DFT results

Calculations on the (110) surface of Ga4Al12As15Te (space group I-43m) with r²SCAN (remark: on the GaAl3As4 side of (110), N next to Al, H to As) yield a barrier to splitting adsorbed NH3 in r2SCAN of 1.32 eV, a transition-state energy for splitting NH3 in r2SCAN of -0.29 eV and an energy of NH3's fragments side by side in r2SCAN of -0.45 eV.

Calculations on the La₄GeN₃ (103) surface (space group P2₁/m) with r²SCAN (remark: on (103), N next to La, H to Ge and La) yield a barrier to splitting adsorbed NH3 in r2SCAN of 0.54 eV, a transition-state energy for splitting NH3 in r2SCAN of -0.41 eV and an energy of NH3's fragments side by side in r2SCAN of -1.54 eV.

With r²SCAN, we obtain for the (103) surface of Nd5NSe4 (space group P-1) (remark: on (103), N next to Nd, H to N and Nd) a barrier to splitting adsorbed NH3 in r2SCAN of 0.59 eV and a transition-state energy for splitting NH3 in r2SCAN of -0.24 eV.

With r²SCAN, we obtain for the (10-11) surface of CaAgP (space group P63/mmc) (remark: on (10−11), N next to Ca, H to Ca and P) a barrier to splitting adsorbed NH3 in r2SCAN of 0.85 eV and a transition-state energy for splitting NH3 in r2SCAN of -0.06 eV.

Calculations on the (100) surface of Ba2CuO3 (space group Immm) with r²SCAN (remark: on (100), nearest to O) yield a barrier to splitting adsorbed NH3 in r2SCAN of 0.25 eV, a transition-state energy for splitting NH3 in r2SCAN of -0.27 eV and an energy of NH3's fragments side by side in r2SCAN of -0.34 eV.

Calculations on the (111) surface of HoNi4Au (space group F-43m) with r²SCAN (remark: on the Ni side of (111), nearest to Ni) yield a barrier to splitting adsorbed NH3 in r2SCAN of 0.60 eV, an energy of NH3's fragments side by side in r2SCAN of -1.46 eV and a transition-state energy for splitting NH3 in r2SCAN of -0.03 eV.

Calculations on the TaW₃B₄ (100) surface (space group Cm) with r²SCAN (remark: on the first side of (100), N next to Ta, H to B and Ta) yield a barrier to splitting adsorbed NH3 in r2SCAN of 1.36 eV, a barrier to splitting gaseous NH3 in r2SCAN of 0.26 eV, an energy of NH3's fragments side by side in r2SCAN of -0.20 eV and a transition-state energy for splitting NH3 in r2SCAN of 0.26 eV.

With r²SCAN, we obtain for the (010) surface of Al23VTe14S22 (space group P1) (remark: on the second side of (010), N next to Al, H to Te) a barrier to splitting adsorbed NH3 in r2SCAN of 1.35 eV, a transition-state energy for splitting NH3 in r2SCAN of -0.58 eV and an energy of NH3's fragments side by side in r2SCAN of -0.98 eV.

Calculations on the Gd₄GaTe₃ (101̄) surface (space group P2/c) with r²SCAN (remark: on (10−1), N next to Gd, H to Ga and Gd) yield a barrier to splitting adsorbed NH3 in r2SCAN of 0.96 eV, a transition-state energy for splitting NH3 in r2SCAN of -0.07 eV and an energy of NH3's fragments side by side in r2SCAN of -1.05 eV.

Calculations on the (101) surface of La8Sn3BiON2F (space group P21) with r²SCAN (remark: on (101), N next to La, H to La and Sn) yield a barrier to splitting adsorbed NH3 in r2SCAN of 0.70 eV, a transition-state energy for splitting NH3 in r2SCAN of -0.23 eV and an energy of NH3's fragments side by side in r2SCAN of -1.48 eV.

With r²SCAN, we obtain for the Heusler Co₂TiGe (110) surface (remark: on (110), next to Ti) a barrier to splitting adsorbed NH3 in r2SCAN of 0.80 eV and a transition-state energy for splitting NH3 in r2SCAN of -0.4 eV.

Calculations on the ErScBi₂ (101̄0) surface (space group P3̄m1) with r²SCAN (remark: on (10−10), N next to Er and Sc, H to Bi and Sc) yield a barrier to splitting adsorbed NH3 in r2SCAN of 1.08 eV and a transition-state energy for splitting NH3 in r2SCAN of -0.22 eV.

With r²SCAN, we obtain for the (10-10) surface of Sc6As5Se (space group P-6m2) (remark: on the As side of (10−10), N next to Sc, H to As and Sc) a barrier to splitting adsorbed NH3 in r2SCAN of 1.00 eV and an energy of NH3's fragments side by side in r2SCAN of -0.86 eV.

Calculations on the (010) surface of Al5SnAs3Te (space group Cm) with r²SCAN (remark: on (010), N next to Al, H to As) yield a barrier to splitting adsorbed NH3 in r2SCAN of 0.96 eV, a transition-state energy for splitting NH3 in r2SCAN of -0.72 eV and an energy of NH3's fragments side by side in r2SCAN of -1.13 eV.

Calculations on the TiMnFe₂Ni₄Sb₄ (101) surface (space group P4̄2m) with r²SCAN (remark: on the TiFeNi2Sb2 side of (101), N next to Ni and Ti, H to Fe and Ni) yield a barrier to splitting adsorbed NH3 in r2SCAN of 0.77 eV and a transition-state energy for splitting NH3 in r2SCAN of -0.61 eV.

Calculations on the La₃ThN₄ (100) surface (space group Pm3̄m) with r²SCAN (remark: on the LaThN2 side of (100), N next to Th, H to La, N and Th) yield a barrier to splitting adsorbed NH3 in r2SCAN of 0.28 eV and a transition-state energy for splitting NH3 in r2SCAN of -0.41 eV.

With r²SCAN, we obtain for the Ti₅CN₄ (101̄10) surface (space group R3̄m) (remark: on (1 0 −1 10), N next to Ti, H to N and Ti) a barrier to splitting adsorbed NH3 in r2SCAN of 0.96 eV, a barrier to splitting gaseous NH3 in r2SCAN of 0.26 eV and a transition-state energy for splitting NH3 in r2SCAN of 0.26 eV.